Calculated properties

1. the gas-phase dissociative electron attachment e⁻ + PCl2(NEtMe) → PCl2⁻ + NEtMe: r2SCAN-D4//ωB97X-D3(BJ) (remark: not checked against measurements) thermochemical threshold energy at 0 K 1.35 eV
2. the gas-phase dissociative ionization e⁻ + P(NMe2)3 → P(NMe2)2⁺ + NMe2 + 2 e⁻: B2GP-PLYP-D3(BJ)//ωB97X-D3(BJ) (remark: not checked against measurements) thermochemical threshold energy at 0 K 8.31 eV
3. H⁺ ejection from gaseous CH2=CHCN under electron impact (products: CH2CCN + H⁺ + 2 e⁻), parent molecule: acrylonitrile: B2GP-PLYP-D3(BJ)//ωB97X-D3(BJ) (remark: this method's mean absolute error is over its lab check's limit; spin-contaminated) thermochemical threshold energy at 0 K 18.10 eV
4. gas-phase dissociative electron attachment e⁻ + c-C4HF7 → c-C4F7⁻ + H, parent molecule: heptafluorocyclobutane: B2GP-PLYP-D3(BJ)//ωB97X-D3(BJ) (remark: not checked against measurements) thermochemical threshold energy at 0 K 1.05 eV
5. F⁻ formation from gaseous NbF<sub>5</sub>(OH<sub>2</sub>) by electron-induced ion-pair dissociation, leaving NbF<sub>4</sub>(OH<sub>2</sub>)⁺: B2GP-PLYP-D3(BJ)//ωB97X-D3(BJ) (remark: not checked against measurements) thermochemical threshold energy at 0 K 9.31 eV
6. gas-phase ion-pair formation e⁻ + GaH(OEt) → GaH⁻ + OEt⁺ (rearranged) + e⁻: r2SCAN-D4//ωB97X-D3(BJ) (remark: not checked against measurements) thermochemical threshold energy at 0 K 8.52 eV
7. dissociation of an isolated TaCl<sub>2</sub>Br molecule into TaClBr and Cl⁻ upon capture of a free electron: B2GP-PLYP-D3(BJ)//ωB97X-D3(BJ) (remark: not checked against measurements; a ground state's spin is unsure) thermochemical threshold energy at 0 K 1.25 eV
8. Cl⁺ fragment ion production via e⁻ + YCl<sub>2</sub>I → YClI + Cl⁺ + 2e⁻ in the gas phase: CCSD(T)//ωB97X-D3(BJ) (remark: not checked against measurements) thermochemical threshold energy at 0 K 18.23 eV